DFT results

* Al in place of one Ni atom 0.7 Å below the Si-terminated NiSi2(111) surface: rev-vdW-DF2 (remark: this method missed its lab check on pure metals; reference state: metastable, as a structure with a displaced host atom lies lower) E_segr from a like site at 3.8 Å depth to this site (negative if exothermic) -1.02 eV
* elementary step TiI4* → TiI3* + I* on the Si-terminated (210) surface of TiSi (cell with b < c < a): RPBE//rev-vdW-DF2 Ea from the adsorbed reactant 0.02 eV, apparent activation energy relative to the gas-phase reactant -1.03 eV
* AlH2Cl on Al-terminated θ-CuAl2(001): rev-vdW-DF2 (remark: this method missed its lab check on binding energies) harmonic Gibbs free energy of adsorption at 10 Pa and 200 °C -0.48 eV, harmonic Gibbs free energy of adsorption at 10 Pa and 300 °C -0.23 eV, harmonic Gibbs free energy of adsorption at 10 Pa and 400 °C 0.03 eV
* cubic BN, boron–nitrogen divacancy, charge +2, spin 1, about C3v symmetry, nucleus: B with 4 N at 1.56 to 1.57 Å, 2.9 Å from the atom with the most spin, mean of 6 alike: r2SCAN on HSE06 geometries (remark: in a test radical the isotropic part was over 25% off the all-electron value) ¹¹B Fermi contact term A_iso -1.31 MHz, axial part b of the boron-11 hyperfine tensor (where A∥ = a + 2b) 0.35 MHz